Simulation summary

Crystal & Case & Method & q_Hf from Bader analysis before modification, averaged over surface Hf that will bond to 1 added Br [e] & Mean atoms-in-molecules (AIM) Bader charge after the modification for surface Hf having 1 added Br in its coordination shell [e] & Mean d(Hf–O) of intact back bonds, pre-modification, surface Hf receiving 1 added Br [angstrom] & Mean d(Hf–O) of intact back bonds, post-modification, surface Hf with 1 added Br [angstrom] \\
\hline
initially clean m-HfO$_2$(-111) after O → 2 Br exchange at 3.1 O sites per nm² & 1.31 nm² cell & r2SCAN+rVV10 & 2.69 & 2.66 & 2.149 & 2.127 \\